Computed values

1. Ru(0001), with a quarter layer of O in hcp hollows (2×2), reaction N2H4 → NHNH2* + H* (dissociative adsorption), 1.01 nm² cell: transition-state theory on RPBE//r2SCAN+rVV10 (remark: r2SCAN+rVV10 missed its lab check on barriers) log10 of the rate constant of crossing the barrier in s⁻¹ (from the adsorbed state, 100 °C) 6.2, log10 of the rate constant of crossing the barrier in s⁻¹ (from the adsorbed state, 200 °C) 7.5, log10 of the rate constant of crossing the barrier in s⁻¹ (from the adsorbed state, 300 °C) 8.3, log10 of the rate constant of crossing the barrier in s⁻¹ (from the adsorbed state, 400 °C) 8.9
2. gas-phase dissociative electron attachment e⁻ + BCl2(acac) → BCl(acac) + Cl⁻, acac: acetylacetonato: B2GP-PLYP-D3(BJ)//ωB97X-D3(BJ) (remark: not checked against measurements) thermochemical threshold energy at 0 K -0.17 eV
3. reaction CH2CH* → CH2* + CH* on Si/Ti-terminated C54-TiSi2(131) (axes a < b < c): harmonic transition-state theory on rev-vdW-DF2 (remark: this method missed its lab check on barriers) log10 of the forward rate constant in s⁻¹ (200 °C) 0.4, log10 of the forward rate constant in s⁻¹ (300 °C) 2.6, log10 of the forward rate constant in s⁻¹ (400 °C) 4.2, log10 of the backward rate constant in s⁻¹ (300 °C, per site at unit coverages) 1.4
4. surface reaction MoO2Cl2_ads → MoO2Cl_ads + Cl_ads on single-crystal Mo(110): rev-vdW-DF2 (remark: it probably has a faster way to split) Mo-Cl distance in the transition state (breaking bond) 3.09 Å, magnitude of the transition state's imaginary frequency (rigid slab) 112 cm-1, net Bader charge on the adsorbate in the transition state -2.39 e, zero-point correction to the forward barrier -0.01 eV
5. N_Te adjacent to V_Te in the same Te plane, free-standing 2H-MoTe2 single layer: r2SCAN+rVV10 (remark: such values missed their lab check) transition level above valence band (-1/-2) 1.63 eV, transition level below conduction band (-1/-2) -0.46 eV, transition level relative to the vacuum level (-1/-2) -3.45 eV
6. gaseous ZrClI, name: chloroiodozirconium: ωB97X-D3(BJ) Hirshfeld charge on the Zr atom 0.42 e, Hirshfeld charge on the Cl atom -0.24 e, Hirshfeld charge on the I atom -0.19 e, Hirshfeld spin population on the Zr atom 1.93, Hirshfeld spin population on the Cl atom 0.03, Hirshfeld spin population on the I atom 0.04
7. pristine TiN(100), bis(ethylbenzene)molybdenum adsorbed on a full inhibitor layer of acetylacetone (enol) (bound by Hacac → C5H7O2* + ½ H2; 3.4 per nm²), less one molecule per cell,, 1.78 nm² cell, gas at 10 Pa: transition-state theory on optB88-vdW//r2SCAN+rVV10 (remark: not checked against measurements; its electronic state is in doubt; with estimated vibrations) log10 of the equilibrium fractional coverage by the intact molecule, ignoring reactions (250 °C) -6.2
8. Al-terminated θ-CuAl2(110) with 8.0 H atoms per nm², deposited at random and annealed, mean of 2 samples, cut with its top layer 1.35 Å above the next (Al) layer, termination variant 1, 163 Å² surface cell: r²SCAN (remark: not checked against measurements) fraction of reflected electrons that keep their in-plane wavevector 0.39, fraction of electrons reflected into another band 0.39
9. the gas-phase dissociative ionization e⁻ + ZnH(OSiMe3) → Zn(OSiMe3)⁺ (rearranged) + H + 2 e⁻: ωB97M-V//ωB97X-D3(BJ) (remark: not checked against measurements) thermochemical threshold energy at 0 K 9.54 eV
10. Al7BN8 [Cm], Sb on B's site, an ordered alloy: DD-RSH-CAM (remark: this charge state isn't settled) distance from the Sb atom to its nearest neighbour, N (charge +2) 1.97 Å, displacement of the Sb atom from the lattice site (charge +2) 0.08 Å, distance from the Sb atom to its nearest neighbour, N (charge 0) 2.06 Å, displacement of the Sb atom from the lattice site (charge 0) 0.11 Å, distance from the Sb atom to its nearest neighbour, N (charge -2) 2.11 Å, displacement of the Sb atom from the lattice site (charge -2) 0.24 Å
11. an isolated pair of neutral Ti and La atoms, lowest electronic state found, relative to the separate atoms: scalar-relativistic PBE0 (remark: not checked against measurements) interaction energy (2.2 Å apart) -1.607 eV
12. hydroxylated ZrO2 (monoclinic) (-111), 4.5 bridging OH/nm^2, reaction (O)2Zr(NEtMe)2* + H2O → (O)2Zr(NEtMe)(OH)* + HNEtMe (co-reactant's ligand exchange; following O-H* + Zr(NEtMe)4 → O-Zr(NEtMe)3* + HNEtMe and then O-H* + O-Zr(NEtMe)3* → (O)2Zr(NEtMe)2* + HNEtMe; the grafted Zr is bonded to four O of the surface), 1.33 nm² cell: rev-vdW-DF2//r2SCAN+rVV10 (remark: r2SCAN+rVV10 missed its lab check on barriers; the reference surface relaxed to a lower form) activation barrier (from an intermediate) 0.22 eV, transition-state energy (relative to the separated reactants) -1.06 eV, reverse barrier (from an intermediate) 0.27 eV, overall barrier (largest rise from any state to a later one, desorption included) 2.04 eV